DFT results

r²SCAN+rVV10+SOC gives Tl2CdGeSe4 (I-42m) an atomic volume of 26.8 Å³ per atom. r2SCAN meta-GGA gives AuIn$_{8}$ (I4/mmm, tetragonal) an atomic volume of 24.8 Å³ per atom. DFT (PBEsol) gives Li$_{4}$Sn$_{2}$S$_{5}$O (Cm, monoclinic) an atomic volume of 20.0 Å³ per atom. r²SCAN+SOC predicts that LiLaRhSi$_{2}$ (F222, orthorhombic) has an atomic volume of 17.8 Å³ per atom.